HfW2VO8 (space group P2/m), on the lattice of HfW2NbO8 / PBEsol / mean nearest-neighbor separation: 1.984 Å / V-site bond length averaged over the 6 nearest neighbours: 2.016 Å
Zr3TaS8 (space group P2/m), on the lattice of Zr3TaSe8 / r2SCAN+D3(BJ) / mean nearest-neighbor separation: 2.540 Å / S-site bond length averaged over the 3 nearest neighbours: 2.569 Å
V3InO6 (space group R3), on the lattice of V3GaO6 / PBE / mean nearest-neighbor separation: 1.774 Å / In-site bond length averaged over the 3 nearest neighbours: 2.128 Å
Ta4NbWCN5 (space group Pm), +2.25% uniaxial strain along [010], other dimensions held / PBE / mean nearest-neighbor separation: 2.085 Å / shortest W–neighbor distance in the first coordination shell: 2.014 Å / maximum first-shell W–neighbour separation r_max: 2.027 Å
MgRuO3 (space group R-3), on the lattice of MgFeO3 / PBE / mean nearest-neighbor separation: 1.938 Å / Ru-site bond length averaged over the 6 nearest neighbours: 1.986 Å
Ga2SeTe2, free-standing 2D crystal / PBE / mean nearest-neighbor separation: 2.701 Å / thickness d from the bottommost to the topmost atom: 6.659 Å / cell length a: 3.907 Å / Ga-site bond length averaged over the 6 nearest neighbours: 2.816 Å
W3Ag (space group P2/m), -3% uniaxial strain along [010], other dimensions held / PBE / mean nearest-neighbor separation: 2.701 Å / shortest Ag–neighbor distance in the first coordination shell: 2.701 Å / maximum first-shell Ag–neighbour separation r_max: 3.257 Å
CuCrOS (space group Pm), +1.2% shear strain between [010] and [100] / PBEsol / mean nearest-neighbor separation: 2.032 Å
layered Li2MnO3 (space group C2/m), +3% biaxial strain in the (001) plane, other dimensions held / LDA / mean nearest-neighbor separation: 1.936 Å / shortest O–neighbor distance in the first coordination shell: 1.889 Å / maximum first-shell O–neighbour separation r_max: 2.172 Å
InS, sheet, -0.75% biaxial strain in its plane / PBEsol / mean nearest-neighbor separation: 2.511 Å / thickness d from the bottommost to the topmost atom: 5.189 Å / shortest In–neighbor distance in the first coordination shell: 2.511 Å / maximum first-shell In–neighbour separation r_max: 2.776 Å
Pt3Zn3Ga2 (space group Pmm2), on the lattice of Pt3Zn3Sn2 / PBEsol / mean nearest-neighbor separation: 2.615 Å / average distance from the Ga site to the atoms in its nearest-neighbour shell: 2.892 Å
Fe5Pt2 (space group C2/m), on the lattice of Fe5Ni2 / PBEsol (remark: doubtful) / mean nearest-neighbor separation: 2.362 Å / Pt-site bond length averaged over the 12 nearest neighbours: 2.539 Å